Simulation summary

Formula  Space group  Case  Theory  Average DOS within approximately ±0.4 eV of the Fermi level [states/eV per atom]
CaPtSiGe2  I4mm  -  r2SCAN+SOC  0.290
triclinic Ga3In4Te6Se  No. 2  neutral point defect V_Te (next to 2 Ga and 4 In), 28-atom supercell  PBEsol  0.362